B2GP-PLYP-D3(BJ)//ωB97X-D3(BJ) gives gaseous ZrI3⁻ (triplet, anion of: zirconium triiodide) (remark: the singlet is spin-contaminated, so the true gap may differ much; a ground state's spin is unsure) an E$_{el}$(S = 0) − E$_{el}$(S = 1) of 0.14 eV.
r²SCAN-D4//ωB97X-D3(BJ) predicts that gaseous Zr(MeCp)⁻ (triplet, anion of: (methylcyclopentadienyl)zirconium) (remark: the singlet is spin-contaminated, so the true gap is probably about twice this) has an E$_{el}$(S = 0) − E$_{el}$(S = 1) of 0.30 eV.
ωB97M-V//ωB97X-D3(BJ) gives gaseous TaMe (name: methyltantalum) (remark: the singlet is spin-contaminated, so the true gap is probably about twice this) an E$_{el}$(S = 0) − E$_{el}$(S = 1) of 0.33 eV.
B2GP-PLYP-D3(BJ)//ωB97X-D3(BJ) predicts that gaseous RhCp(NMe3) (name: (cyclopentadienyl)(trimethylamine)rhodium) has an E$_{el}$(S = 0) − E$_{el}$(S = 1) of 0.08 eV.